DFT results

Ba12Pt5Au (space group C2/m); r2SCAN+rVV10; resistivity times mean free path along worst axis 48.8 ×10⁻¹⁶ Ω m²
RbNaCd3S4 (space group Cm); r2SCAN+rVV10; distance to the next valence band 0.23 eV
Ba2PmSbO6 (space group Fm-3m); r2SCAN; field gradient Vzz (Ba) 0.00 ×10²¹ V/m²; field gradient Vzz (Pm) 0.00 ×10²¹ V/m²; field gradient Vzz (Sb) 0.00 ×10²¹ V/m²; field gradient Vzz (O) 5.86 ×10²¹ V/m²; field gradient's asymmetry (O) 0.00; quadrupole coupling size (O) 3.63 MHz
Na2SrCeBr8 (space group P2/m); r2SCAN+rVV10; field gradient Vzz (Na) 0.53 ×10²¹ V/m²; field gradient's asymmetry (Na) 0.21; quadrupole coupling size (Na) 1.34 MHz; highest NQR line (Na) 0.674 MHz; field gradient Vzz (Sr) -8.06 ×10²¹ V/m²; field gradient's asymmetry (Sr) 0.46
CrAsO4 (space group Imma); r2SCAN+U shifted to the HSE06 gap; onset of direct absorption at 1 per μm 4.70 eV; calculated onset above band gap 0.22 eV; onset of direct absorption at 10 per μm 5.84 eV; direct absorption at 589 nm 0.00 per μm; efficiency of an ideal solar cell 0.5 μm thick by direct absorption 0.0 %
CoCuAs (space group P4/nmm); r2SCAN; mean Bader basin volume (Co) 10.4 Å³; mean Bader basin volume (Cu) 11.9 Å³; mean Bader basin volume (As) 17.0 Å³
C10H16Cl4Se (space group C2/c); r2SCAN+rVV10; elastic constant (C11) 27.7 GPa; elastic constant (C12) 4.0 GPa; elastic constant (C13) 8.6 GPa; elastic constant (C22) 20.7 GPa; elastic constant (C23) 10.2 GPa; elastic constant (C33) 24.4 GPa
CsUPuO6 (space group Imma); r2SCAN; energy above hull 33 meV/atom; cohesive energy 5.96 eV/atom; density 6.80 g/cm³; formation energy with spin-orbit coupling -3.094 eV/atom
Ag9Al2Sn (space group P4/mmm); r2SCAN; elastic constant (C11) 117 GPa; elastic constant (C12) 94.6 GPa; elastic constant (C13) 88.9 GPa; elastic constant (C33) 115 GPa; elastic constant (C44) 40.5 GPa; elastic constant (C66) 48.6 GPa
C12H15NO4 (space group P-1); r2SCAN+rVV10; bulk over shear modulus 2.18; longitudinal sound speed 3.51 km/s; transverse sound speed 1.87 km/s; mean sound speed 2.09 km/s; Debye temperature 306 K; minimum lattice thermal conductivity 0.97 W/(m K)
Sc3Pt2In3 (space group P-62m); r2SCAN; colour CIELAB (L*) 80; colour CIELAB (a*) 0.00; colour CIELAB (b*) 8; colour CIELAB (C*) 8
C11H8Br3O7Re (space group P-1); r2SCAN+rVV10; volume 12.5 Å³ per atom
Mg2NiIn2 (space group I41/amd); r2SCAN; unscreened plasma energy of free electrons 6.78 eV; lowest plasmon 11.71 eV; plasmonic quality −ε1/ε2 at 633 nm 0.63; sunlight absorbed by an opaque piece 25 %; daylight through a 10 nm film 22 %; width of hyperbolic range 0.00 eV
Bi2PoSe2 (space group R3m); r2SCAN+rVV10; formation energy -0.36 eV per atom
Fe7Pd6 (space group Pbam); r2SCAN; calculated band gap 0.00 eV
kyawthuite (BiSbO4); r2SCAN; bulk over shear modulus 1.92; longitudinal sound speed 5.07 km/s; transverse sound speed 2.81 km/s; mean sound speed 3.13 km/s; Debye temperature 392 K; minimum lattice thermal conductivity 1.1 W/(m K)
La2CS (space group R-3m); r2SCAN; mean Bader basin volume (La) 21.8 Å³; mean Bader basin volume (C) 22.1 Å³; mean Bader basin volume (S) 29.0 Å³
BaReN3 (space group C2/c); r2SCAN; electron density of states mass 2.6 m_e; effective density of conduction states at 300 K 1.1e+20 per cm³; distance to the next conduction band 0.09 eV; hole mass 5.3 m_e; hole density of states mass 6.2 m_e; effective density of valence states at 300 K 3.9e+20 per cm³
FeTiSbO6 (space group P-31c); r2SCAN+U; electrons per atom (filled shells, Fe 3d) 5.6; band centre from the valence band top (filled shells, Fe 3d) -5.95 eV; electrons per atom (filled shells, Ti 3d) 1.9; band centre from the valence band top (filled shells, Ti 3d) -3.18 eV; electrons per atom (filled shells, Sb 5s) 0.7; band centre from the valence band top (filled shells, Sb 5s) -7.96 eV
K3TbBi2Te6 (space group C2/m); r2SCAN+rVV10; distance to the next valence band 0.01 eV
Tl2Hg2NiCl8 (space group P-1); HSE06; calculated band gap 3.22 eV
SrCaSn2 (space group P4/mmm); r2SCAN; interband ε2 (0.5 eV) 20; interband ε2 (0.75 eV) 15; interband ε2 (1 eV) 17; interband ε2 (1.25 eV) 17; interband ε2 (1.5 eV) 13; interband ε2 (2 eV) 6.8
Sr2Ir3PdSn4 (space group P-4m2); r2SCAN; states at the Fermi level 0.66 per eV per atom
Ta4NbMo (space group C2/m); r2SCAN; elastic constant (C46) -4.3 GPa